Computed values

DFT-r2SCAN run on interstitial O in loosely packed, low-density amorphous InGaZnO4 (5.53 g/cm³), q = -1, O bound to Ga (1.86 Å), In (2.19 Å) and In (2.27 Å) (remark: a learned potential made the glass) finished: Bader charge of that O = -1.17 e